{"formula": "Au₄In₃Sn", "sg": "Im3̄m", "xc": "rev-vdW-DF2", "remark": "doubtful: it includes the strain energy of another functional's geometry", "E_f [eV per atom]": 0.0}